First-principles data

| Compound | Symmetry | System | Functional | Remark | Result | measured |
|---|---|---|---|---|---|---|
| orthorhombic ZrTiPd4 | Cmmm, no. 65 | - | TM | - | calculated band gap 0.0 eV | - |
| rhombohedral Er2SbSe | R-3m, no. 166 | - | SevenNet-0 (machine-learned potential) | - | formation energy per atom -1.5 eV/atom | - |
| rhombohedral FeCoRuGe | R-3m, no. 166 | periodic 2/2 multilayer | r2SCAN meta-GGA | - | cell volume per atom 12 A^3/atom | - |
| AlB2-type TaB2 | P6/mmm, no. 191 | - | r2SCAN+SOC | - | formation energy per atom -0.7 eV/atom | formation enthalpy -0.752 eV/atom (AlB2 type, 298 K) |
| tetragonal LaAg2AlIn | I4mm, no. 107 | periodic 1/1 multilayer | PET-OMat-S (machine-learned potential) | - | cell volume per atom 23 A^3/atom | - |
| tetragonal Mn2Fe4SnSi | P4/mmm, no. 123 | periodic 1/1 multilayer | DFT (PBEsol) | - | calculated density 8.598 g cm⁻³; average nearest-neighbor distance ⟨dNN⟩ 2.430 Å; cell length a 3.973 Å; c-axis lattice parameter 5.872 Å; mean Si–neighbor distance (8 nearest neighbors) 2.387 Å; mean Sn–neighbor distance (8 nearest neighbors) 2.559 Å | - |
| monoclinic VIr2 | C2/m, no. 12 | - | r2SCAN meta-GGA | - | D(E) averaged from about 0.4 eV below to about 0.4 eV above EF 0.878 states/eV per atom | - |
| rhombohedral CsRhS2 | R-3m, no. 166 | - | WC | - | electron band mass 0.38 mₑ | - |
| tetragonal Pd2AgZn | P4/mmm, no. 123 | - | DFT (PBEsol) | - | D(E) averaged from about 0.4 eV below to about 0.4 eV above EF 0.255 states/eV per atom | - |
| Sc3C | R-3m | - | PET-OMat-S (machine-learned potential) | - | VRH shear modulus G 30.32 GPa; polycrystalline Young's modulus (Hill) 78.72 GPa; elastic tensor component C11 151.9 GPa; elastic tensor component C12 47.36 GPa; elastic tensor component C13 18.73 GPa; elastic tensor component C33 120.5 GPa | - |
| orthorhombic SnGeO4 | Cmmm, no. 65 | - | RPA@r2SCAN | - | formation energy per atom -1.9 eV/atom | - |
| Ta2Mo2CoIrRh2 | Pmmm | 1 + 1 superlattice | v2-sregTM | - | D(E) averaged from about 0.4 eV below to about 0.4 eV above EF 0.812 states/eV per atom | - |
| rhombohedral LaPtCu2 | R3m, no. 160 | - | PET-OMat-S (machine-learned potential) | - | VRH shear modulus G 28.37 GPa; polycrystalline Young's modulus (Hill) 76.19 GPa; elastic tensor component C11 129.9 GPa; elastic tensor component C12 58.89 GPa; elastic tensor component C13 56.27 GPa; elastic tensor component C33 124.3 GPa | - |
| tetragonal Mn2FeIr2CoGa2 | P-4m2, no. 115 | - | LDA (VWN) | - | D(E) averaged from about 0.4 eV below to about 0.4 eV above EF 0.762 states/eV per atom; spin polarization near the Fermi level 66.91 %; largest on-site spin moment 2.921 μB | - |
| rhombohedral Mg2PtCu3 | R-3m, no. 166 | - | r2SCAN meta-GGA | - | D(E) averaged from about 0.4 eV below to about 0.4 eV above EF 0.281 states/eV per atom | - |
| tetragonal RhAuCd2In2 | P4mm, no. 99 | periodic 1/1 multilayer | r2SCAN meta-GGA | - | calculated density 9.423 g cm⁻³; average nearest-neighbor distance ⟨dNN⟩ 2.740 Å; cell length a 4.494 Å; c-axis lattice parameter 6.583 Å; mean In–neighbor distance (10 nearest neighbors) 3.031 Å; mean Cd–neighbor distance (10 nearest neighbors) 3.057 Å | - |
| monoclinic HgCdS2 | Cm, no. 8 | - | r2SCAN meta-GGA | - | formation energy per atom -0.5 eV/atom | - |
| rhombohedral SrPt2Ge | R-3m, no. 166 | - | rev-vdW-DF2 | doubtful: it includes the strain energy of another functional's geometry | formation energy per atom -0.7 eV/atom | - |
| orthorhombic Gd2VAsO8 | Pmma, no. 51 | periodic 2/2 multilayer | optB88-vdW+U+SOC | doubtful | electron band mass 3.05 mₑ | - |
| cubic MgTiIrZn | F-43m, no. 216 | - | DFT-LDA | - | ν_VRH 0.350; polycrystalline longitudinal sound velocity 4.916 km/s; transverse elastic wave velocity in the polycrystal 2.359 km/s; Debye temperature from elastic constants 324.2 K | - |
| tetragonal Hf2TaNbCr8 | P-4m2, no. 115 | periodic 1/1 multilayer | DFT (PBEsol) | - | formation energy per atom -0.1 eV/atom | - |
| orthorhombic HfVNi2Ge2 | Pmm2, no. 25 | periodic 1/1 multilayer | r2SCAN meta-GGA | - | calculated density 9.488 g cm⁻³; average nearest-neighbor distance ⟨dNN⟩ 2.442 Å; cell length a 3.061 Å; length of lattice vector b 4.034 Å; c-axis lattice parameter 6.975 Å; mean V–neighbor distance (14 nearest neighbors) 2.807 Å | - |
| orthorhombic Cu2TlInSe4 | P222_1, no. 17 | periodic 2/2 multilayer | PET-OMat-S (machine-learned potential) | - | formation energy per atom -0.3 eV/atom | - |
| tetragonal NbCu2Al | P4/mmm, no. 123 | - | MACE-MPA-0 (machine-learned potential) | - | formation energy per atom -0.1 eV/atom | - |
| Mn4Co2SnSi | P-4m2 | 1 + 1 superlattice | DFT (PBEsol) | doubtful | formation energy per atom -0.2 eV/atom | - |
| cubic YHoGa4 | F-43m, no. 216 | periodic 1/1 multilayer | DFT (PBEsol) | - | calculated density 7.790 g cm⁻³; average nearest-neighbor distance ⟨dNN⟩ 2.872 Å; cell length a 7.687 Å; mean Ho–neighbor distance (16 nearest neighbors) 3.222 Å; mean Y–neighbor distance (16 nearest neighbors) 3.222 Å | - |
| monoclinic Y2Co4SiGe | C2/m, no. 12 | periodic 2/2 multilayer | SevenNet-0 (machine-learned potential) | - | bulk elastic modulus 135 GPa | - |
| triclinic PTeS2 | P1, no. 1 | - | PET-OMat-S (machine-learned potential) | - | highest Gamma-point phonon wavenumber of the calculated cell 467.2 cm⁻¹ | - |
| MnGaB | C2/m | - | PET-OMat-S (machine-learned potential) | - | VRH shear modulus G 86.69 GPa; polycrystalline Young's modulus (Hill) 215.3 GPa; highest Gamma-point phonon wavenumber of the calculated cell 911.0 cm⁻¹; ν_VRH 0.242; polycrystalline longitudinal sound velocity 6.042 km/s; transverse elastic wave velocity in the polycrystal 3.526 km/s | - |
| orthorhombic TiCoRhSi | Cmme, no. 67 | periodic 1/1 multilayer | DFT (PBEsol) | - | calculated density 7.944 g cm⁻³; average nearest-neighbor distance ⟨dNN⟩ 2.528 Å; cell length a 5.455 Å; length of lattice vector b 6.702 Å; c-axis lattice parameter 5.439 Å; mean Rh–neighbor distance (12 nearest neighbors) 2.632 Å | - |
| monoclinic OsRuN4 | P2/m, no. 10 | periodic 1/1 multilayer | HSEsol | - | calculated band gap 0.0 eV | - |
| CoAg2NiAl4 | Pmmm | - | r2SCAN meta-GGA | - | calculated band gap 0.0 eV | - |